Calculated properties

compound	symmetry	case	functional	remark	result
strontium niobium zirconium oxide (Sr2NbZrO6)	P4/mmm, #123	-	PBEsol	-	density 5.581 g/cm³; mean distance to the nearest neighbour 2.193 Å; lattice constant a 4.074 Å; lattice constant c 8.164 Å; mean distance from the Zr site to its 6 nearest neighbours 2.053 Å
SnSeTe	-	nanosheet, fixed MoSeTe cell	PBEsol	doubtful	density of states within about 0.2 eV of the Fermi level 0.520 states/eV per atom
intermetallic Ti3WCo8	R3m, #160	-	r2SCAN	-	density of states within about 0.4 eV of the Fermi level 1.370 states/eV per atom
Zn2AsI	P3m1, #156	-	PBEsol	-	density 5.953 g/cm³; mean distance to the nearest neighbour 2.568 Å; lattice constant a 3.949 Å; lattice constant c 6.871 Å; mean distance from the Zn site to its first shell of neighbours 2.692 Å
SnSi5C6	C2, #5	pressurized to 5 GPa	PBEsol	-	theoretical band gap 1.29 eV
ordered Ge1.5Sn1.5N4	P-6, #174	-	LDA	doubtful: it includes the strain energy of another functional's geometry	formation energy -0.18 eV per atom
YCl3	-	sheet, -1.5% biaxial strain in its plane	PBE	-	electron affinity 3.33 eV
indium gallium aluminum selenide (In2GaAlSe6)	Cm, #8	-	HSE06@PBE	-	theoretical band gap 1.00 eV